We ran rSCAN on Mn2Au3 (space group I4/mmm) (+1% biaxial strain in the (001) plane) and found that its volume per atom is 17 A^3/atom.
When CaGeO3 wollastonite (space group P-1) (+2.4% biaxial strain in the (001) plane) is calculated with DFT-HSE06, the calculated min. direct gap is 5.284 eV.
We ran SevenNet-0 (machine-learned potential) on K2ZnH4 (space group I4/mmm) and found that its Hill-averaged shear modulus G$_H$ is 15.11 GPa, its polycrystalline Young's modulus (Hill) is 38.04 GPa, its elastic stiffness c11 is 49.09 GPa, its elastic stiffness c12 is 13.63 GPa, its elastic stiffness c13 is 20.96 GPa and its elastic stiffness c33 is 30.50 GPa.
We ran DFT-PBEsol on MgHg4S2Se3 (space group R3m) (-0.75% biaxial strain in the (0001) plane) and found that its strain energy E$_s$ is 0.868 meV/atom and its avg. in-plane stress (+ = tension) is -0.661 GPa.
We ran DFT-HSE06 on YCuGeS3 (space group P21/m) (on the lattice of YCuSnS3) and found that its mean NN distance is 2.437 Å and its avg. NN distance at the Ge site (3 neighbors) is 2.480 Å.
When Cu$_2$GeSe$_3$ (space group #8) is calculated with DFT-PBEsol, the avg. NN distance at the Se site (4 neighbors) is 2.410 Å.
When 2H-NbS$_2$ (space group #194) (started as trigonal prismatic (2H)) is calculated with rVV10, the volume per atom is 20 A^3/atom.
When Sr$_2$LiPd$_4$Sb$_3$ (space group #115) is calculated with PET-OMat-S (machine-learned potential), the min. optical phonon freq. at Γ (imag. as negative) is 13.01 cm^-1.
We ran DFT-PBEsol on LiCo$_3$C (space group #221) and found that its elastic stiffness c44 is 71.14 GPa, its highest spin magnetic moment among all atomic sites is 0.715 μ_B, its VRH Poisson's ratio is 0.281, its aggregate compressional wave velocity V$_P$ is 7.242 km/s, its speed of sound (shear waves, polycrystal) is 3.998 km/s and its Debye temperature from elastic constants is 616.7 K.
We ran DFT-PBEsol on KVSe2 (space group P63/mmc) and found that its calculated energy gap is 0.4 eV.
When Pb$_3$Zn$_3$Se$_4$Te$_2$ (space group #156) is calculated with PET-OMAD-S (machine-learned potential), the volume per atom is 31 A^3/atom.
When Hg$_3$S$_2$Se (space group #160) (on the lattice of Cd3S2Se) is calculated with r2SCAN0, the calculated energy gap is 0.9 eV.